Calculated properties

Compound; Symmetry; Functional; Result
Ba3TaP3O; Pnma; r²SCAN+rVV10; "c-axis hole mass mh,c 0.59 mₑ; a-axis hole effective mass 1.0 mₑ; hole eff. mass (b direction) 3.2 mₑ"
rhombohedral dysprosium holmium nitride Dy₅Ho₃N₈; R-3m; r2SCAN meta-GGA; "valence-band hole effective mass within the ab plane 0.46 mₑ; c-axis hole mass mh,c 0.47 mₑ"
monoclinic intermetallic Zr₂NiPtSn₂; Pm; r2SCAN meta-GGA; "hole eff. mass (b direction) 0.75 mₑ; hole effective mass at 2 degrees from the crystallographic a direction 0.97 mₑ; mh* (2° from c*) 4.0 mₑ"
C12H10Cu2N4O8; P21/c; r²SCAN+rVV10; hole eff. mass (b direction) 5.5 mₑ
orthorhombic nickel manganese telluride NiMn₂Te₂; Ibam; r²SCAN+rVV10; "c-axis hole mass mh,c 0.39 mₑ; a-axis hole effective mass 0.40 mₑ; hole eff. mass (b direction) 1.2 mₑ"
MgAl2SiN4; I-42m; r2SCAN meta-GGA; "valence-band hole effective mass within the ab plane 3.0 mₑ; c-axis hole mass mh,c 2.0 mₑ"
monoclinic potassium copper silver arsenide K₄CuAgAs₂; C2/m; r²SCAN+rVV10; "hole effective mass mh* at 10° to the [101] axis 2.1 mₑ; hole effective mass mh* at 6° to the [10−1] axis 3.2 mₑ; hole eff. mass (b direction) 4.1 mₑ"
trigonal Ba1 O8 S2 Sr1; P-3m1; r2SCAN meta-GGA; valence-band hole effective mass within the ab plane 2.1 mₑ
monoclinic bismuth ruthenium oxide Bi₇Ru₃O₁₈; Cm; r2SCAN meta-GGA; "hole eff. mass (b direction) 0.65 mₑ; c-axis hole mass mh,c 0.94 mₑ; hole effective mass along a* 17 mₑ"
monoclinic barium copper hydride BaCu₂H₄; Cc; r2SCAN meta-GGA; "mh* (14° from c*) 0.75 mₑ; hole effective mass at 14 degrees from the crystallographic a direction 0.97 mₑ; hole eff. mass (b direction) 2.4 mₑ"
trigonal lithium plutonium bromide Li₂PuBr₆; P-31c; r²SCAN+rVV10; "valence-band hole effective mass within the ab plane 2.2 mₑ; c-axis hole mass mh,c 3.2 mₑ"
tetragonal sodium actinium chloride NaAcCl₄; I4₁/amd; r²SCAN+rVV10; "valence-band hole effective mass within the ab plane 2.0 mₑ; c-axis hole mass mh,c 0.97 mₑ"